Zn2SnSiAs4 in I-42m, (101) face, Sn termination above As, from the bulk band edges | HSE06 | electron affinity 3.91 eV
RhSbP in P21/c, (010) face, SbP termination above Rh, from the bulk band edges | r²SCAN | electron affinity 4.73 eV
BaNi2S4 in P21/m, (001) face, half a layer of BaS termination above BaS, from the bulk band edges | r²SCAN | electron affinity 3.16 eV
MgB2C2 in Pnnm, (110) surface, ending in B over C and B, from the bulk band edges | r²SCAN | electron affinity 2.19 eV
quadruple perovskite YCu3Fe4O12 in Im-3, (211) face, YFeO2 (out of YCuFe2O2) termination above O and O, from the bulk band edges | r2SCAN+U | electron affinity 5.02 eV
magnesium hexafluorostannate (MgSnF6) in R-3, (11-20) face, half a layer of F termination above half a layer of F and F, from the bulk band edges | HSE06 | electron affinity 4.89 eV
Sr2RhF8 in C2/m, (20-1) face, F termination above F and Sr, from the bulk band edges | HSE06 | electron affinity 7.35 eV
Ba2TbNbO6 in I4/m, (110) face, O termination above TbNbO2, from the bulk band edges | HSE06 (remark: 4f levels left out) | electron affinity 1.72 eV
LiGdCl4 in I41/a, (101) face, Cl termination above Li, from the bulk band edges | HSE06 | electron affinity 2.95 eV
Y3GaS6 in Cmc21, (111) face, Y termination above S, from the bulk band edges | HSE06 | electron affinity 3.22 eV
Ba2Nb6O15(TeO3)2 in C2/m, (111) face, O termination above O, Te, O, Ba and O, from the bulk band edges | r²SCAN | electron affinity 4.56 eV
columbite cobalt niobate, (010) face, 6 O termination above Co, from the bulk band edges | HSE06 | electron affinity 4.32 eV